Simulation summary

[ωB97M-V/SMD//B3LYP-D4 with no outer waters] GeCl6²⁻ (aq), geometry: octahedral, multiplicity: 1: ε_HOMO = -9.383 eV, LUMO energy level (E_LUMO, potentially a diffuse state) = -0.409 eV, Gibbs energy of solvation in a continuum solvent = -674.0 kJ mol⁻¹, μ about the COM = 0.01 D
[ωB97M-V/SMD//B3LYP-D4 with no outer waters] [Fe(C2H3O2)(H2O)5]⁺(aq), octahedral, quintet, ligand bound by 1 carboxyl O; ligand, in any protonation state: acetate: ε_HOMO = -8.648 eV, LUMO energy level (E_LUMO, potentially a diffuse state) = 0.435 eV, Gibbs energy of solvation in a continuum solvent = -385.2 kJ mol⁻¹, μ about the COM = 16.20 D
[ωB97M-V/SMD//B3LYP-D4 with no outer waters] [Ru(C2H2N3)(H2O)5]⁺(aq), octahedral, singlet, ligand bound by 1 ring N; ligand, in any protonation state: 1,2,4-triazole: ε_HOMO = -7.845 eV, LUMO energy level (E_LUMO, potentially a diffuse state) = 0.486 eV, Gibbs energy of solvation in a continuum solvent = -362.2 kJ mol⁻¹, μ about the COM = 13.73 D
[ωB97M-V/SMD//B3LYP-D4 with no outer waters] [ReO3(H3SiO4)(H2O)2] dissolved in water, distorted octahedral, singlet, ligand bound by 1 O, protonated at O ×3; ligand, in any protonation state: silicate: ε_HOMO = -11.028 eV, LUMO energy level (E_LUMO, potentially a diffuse state) = -0.411 eV, Gibbs energy of solvation in a continuum solvent = -170.5 kJ mol⁻¹, dipole moment = 13.52 D
[ωB97M-V/SMD//B3LYP-D4 with no outer waters] [CdF2(OH)(H2O)]⁻(aq), distorted tetrahedral, singlet: ε_HOMO = -10.113 eV, LUMO energy level (E_LUMO, potentially a diffuse state) = 0.557 eV, Gibbs energy of solvation in a continuum solvent = -337.9 kJ mol⁻¹, μ about the COM = 8.26 D
[ωB97M-V/SMD//B3LYP-D4 with no outer waters] [Al(C4H5NO4)(H2O)3]⁺(aq), octahedral, singlet, ligand bound by 1 amine N and 2 carboxyl O; ligand, in any protonation state: L-aspartate: ε_HOMO = -10.375 eV, LUMO energy level (E_LUMO, potentially a diffuse state) = 0.441 eV, Gibbs energy of solvation in a continuum solvent = -507.1 kJ mol⁻¹, μ about the COM = 24.54 D
[ωB97M-V/SMD//B3LYP-D4 with no outer waters] [Ta(SO4)2(OH)(H2O)3] dissolved in water, dodecahedral, singlet, ligand bound by 4 sulfuryl O; ligand, in any protonation state: sulfate: ε_HOMO = -10.852 eV, LUMO energy level (E_LUMO, potentially a diffuse state) = 0.068 eV, Gibbs energy of solvation in a continuum solvent = -407.1 kJ mol⁻¹, dipole moment = 29.68 D
[ωB97M-V/SMD//B3LYP-D4 with no outer waters] aqueous [Al(H3SiO4)2(H2O)4]⁺, octahedral, singlet, ligand bound by 2 O, protonated at O ×6; ligand, in any protonation state: silicate: ε_HOMO = -11.207 eV, LUMO energy level (E_LUMO, potentially a diffuse state) = 0.349 eV, Gibbs energy of solvation in a continuum solvent = -325.3 kJ mol⁻¹, μ about the COM = 3.22 D
[ωB97M-V/SMD//B3LYP-D4 with no outer waters] aqueous [Zr(C2H4NO2)(OH)3(H2O)], distorted octahedral, singlet, ligand bound by 1 O on N and 1 carbonyl O, protonated at amide N; ligand, in any protonation state: acetohydroxamate: ε_HOMO = -9.134 eV, LUMO energy level (E_LUMO, potentially a diffuse state) = 0.651 eV, Gibbs energy of solvation in a continuum solvent = -149.7 kJ mol⁻¹, dipole moment = 13.43 D
[ωB97M-V/SMD//B3LYP-D4 with no outer waters] [Cu(H3SiO4)(OH)(H2O)3] dissolved in water, square pyramidal, doublet, ligand bound by 1 O, protonated at O ×3; ligand, in any protonation state: silicate: ε_HOMO = -9.902 eV, LUMO energy level (E_LUMO, potentially a diffuse state) = -0.126 eV, Gibbs energy of solvation in a continuum solvent = -208.7 kJ mol⁻¹, dipole moment = 15.62 D
[ωB97M-V/SMD//B3LYP-D4 with no outer waters] [Sc(HO2)2(H2O)4]⁺(aq), distorted dodecahedral, singlet, ligand bound by 2 O and 2 OH, protonated at coordinated O ×2; ligand, in any protonation state: peroxide: ε_HOMO = -9.979 eV, LUMO energy level (E_LUMO, potentially a diffuse state) = 0.439 eV, Gibbs energy of solvation in a continuum solvent = -478.0 kJ mol⁻¹, μ about the COM = 20.87 D
[ωB97M-V/SMD//B3LYP-D4 with no outer waters] [Au(NH3)(H2O)]⁺(aq), S = 0 state in a linear coordination environment: ε_HOMO = -10.090 eV, LUMO energy level (E_LUMO, potentially a diffuse state) = 0.643 eV, Gibbs energy of solvation in a continuum solvent = -280.1 kJ mol⁻¹, μ about the COM = 2.23 D